Computed values

gallium selenide (GaSe2) (P1), +0.8% uniaxial strain along [100] | PBEsol | calculated band gap: 0.71 eV
intermetallic Mn2Rh5Cu (I4/mmm), at 4 GPa | PBEsol (remark: not the ground state) | volume: 12.8 Å³/atom